r²SCAN+rVV10 run on pristine Rh(111) surface, reaction BH3 → BH2* + H* (dissociative adsorption), surface cell area 0.99 nm² (remark: r2SCAN+rVV10's magnetism here may be an artefact) finished: zero-point energy correction to the adsorption energy before reaction = 0.01 eV
HSE06 hybrid DFT run on α-aluminium oxide, aluminum vacancy defect adjacent to a chlorine-for-oxygen substitution (Vac_Al–Cl_O), global-minimum configuration found for each charge state (remark: the spin is unsure; not checked against measurements) finished: Ω_rel at q = 0 = 8.7 Å^3, slope of the defect formation energy versus biaxial strain in the (001) plane (tensile positive) for charge state 0 = -243 meV/%, minimum ∂E_form/∂ε over orientations, uniaxial tension along [100] with lateral relaxation, charge state 0 = -170 meV/%, rate of change of the formation energy with uniaxial-stress tensile strain along [100], q = 0, highest value over orientations = 21 meV/%
PBEsol on HSE06+D3(BJ) geometries run on amorphous HfO2 on monolayer WS2, O vacancy (charge +2; 3.2 Å into the amorphous HfO2 from the interface; nearest its centre are Hf at 2.1 Å, Hf at 2.2 Å and O at 2.2 Å) in a stack (remark: atoms' shifts narrowly missed their lab check; one small model of the interface) finished: defect-induced initial-state O 1s binding-energy shift averaged over 2 atoms 2.8 Å from the defect center (lower-valued of 2 site types at that distance) = 0.43 eV, initial-state O 1s core-electron binding energy shift (ΔCEBE) induced by the defect on one atom lying 2.8 Å from its centre, the higher in value of 2 classes at that radius = 0.66 eV, defect-induced O 1s core-level binding-energy shift without final-state effects, for an individual atom 3.0 Å from the defect centre = 0.47 eV, defect-induced O 1s core-level binding-energy shift without final-state effects, for an individual atom 3.1 Å from the defect centre = 0.51 eV, defect-induced Hf 4f core-level binding-energy shift without final-state effects, for an individual atom 3.1 Å from the defect centre = 0.35 eV, defect-induced O 1s BE shift without final-state effects (one atom 3.3 Å from the defect center, lower signed value of the 2 site types there) = 0.28 eV
r²SCAN+rVV10 run on one Re atom on free-standing monolayer 1H-MoS2 with three empty S columns about one ring (remark: this method missed its lab check; a lower state that displaces an atom of the sheet isn't counted) finished: depth of the deepest binding site below the free-atom energy (positive if bound) = 6.59 eV, adsorption energy at the most stable site relative to bulk Re, negative if more stable than the bulk = 1.37 eV, energy of the most strongly bound site measured from the adatom state on the pristine sheet = -4.90 eV
HISS run on O vacancy decorated with 2 H atoms near the amorphous Al2O3/amorphous SiO2 interface, 0.5 Å from interface 1 on the amorphous SiO2 side (remark: one site in one model; the passivant doesn't stay bonded at the defect; a nearby site is lower; a lower state of another sort isn't counted; not checked against measurements) finished: −ΔE for the capture of 2 free H atoms, with q = +1 before and after capture = 4.44 eV
r²SCAN+rVV10//rev-vdW-DF2 run on fragmentation of surface-bound Ni(CH3C(O)CHC(CH2)O) into adsorbed atomic nickel and adsorbed CH3C(O)CHC(CH2)O on the aluminum-terminated NiAl(100) facet (remark: the same calculation in rev-vdW-DF2 missed its lab check) finished: activation barrier relative to the adsorbed reactant = 1.14 eV
r²SCAN on r²SCAN+rVV10 geometries run on fluorinated m-HfO2(001) with 7.6 bridging F/nm², surface O atom (bonded to 2 Hf, and to Si of the adsorbate; 0.1 Å below the adsorbate-free surface's top heavy atom) beside reacted Si(OEt)4 (split into C6H15O3Si (on Hf and O) and C2H5O (on Hf)), coverage 0.95 × 10¹⁴ cm⁻² (remark: one of several forms of this termination; the surface is metastable, as it has a lower form; other products may be lower) finished: Bader atomic charge q(O) in the electronic ground state = -1.48 e, Bader charge on O in the core-hole state, including the charge of the hole = -0.87 e
BEEF-vdW + harmonic transition-state theory on rescaled rev-vdW-DF2 geometries and vibrations run on near-surface diffusion of F deeper into Co/Si-terminated CoSi2(110), 1.2 F atoms per nm², from the lowest-energy adsorption site to the lowest-energy subsurface site at depth ≤ 2.15 Å (remark: not checked against measurements) finished: log10 of the rate coefficient in 1/s at 200 °C = -34.1, log10 of the rate coefficient in 1/s at 300 °C = -26.0, log10 of the rate coefficient in 1/s at 400 °C = -20.3